Computed values

crystal	case	method	remark	¹¹⁵In quadrupole coupling C_Q (eQV_zz/h) [MHz]
amorphous InGaZnO4 of low density (5.24 g/cm³)	In atom (bonded to 5 O; 2.60 Å from the defect) at interstitial H (charge -1; as a hydroxyl; nearest metals Ga at 2.5 Å, In at 2.6 Å, In at 2.9 Å, Ga at 2.9 Å and In at 3.0 Å)	HSE06 on r²SCAN geometries	such values missed their lab check, which had only other elements; a learned potential made the glass; metals trap two of the electrons, and in HSE06 such forms are almost never as stable as charge +1; includes a lasting rearrangement of the glass	-212